Computed values

formula & case & functional & remark & Rh-C distance in the transition state (breaking bond) [Å] & magnitude of the transition state's imaginary frequency (rigid slab) [cm-1] & net Bader charge on the adsorbate in the transition state [e] & zero-point correction to the forward barrier [eV] \\
\hline
reaction Rh(CH2CHCHCH2)(Cp)* → Rh(Cp)* + CH2CHCHCH2* on Rh(111) precovered with 10.2 O per nm² & slab area 1.57 × 10⁻¹⁴ cm² per cell & rev-vdW-DF2 & DFT didn't follow the whole path & 3.07 & 37 & 1.21 & 0.00 \\